Simulation summary

Crystal, System, Functional, Remark, 2nd shortest d(Li–O) at the defect [angstrom], Shortest Li–O bond length at the defect [angstrom]
ZnO, "Li–Li complex (Li_Zn–Li_i), charge 0, Cs symmetry", HSE06 at r²SCAN's lattice, the structure may be metastable in r2SCAN, 1.811, 1.792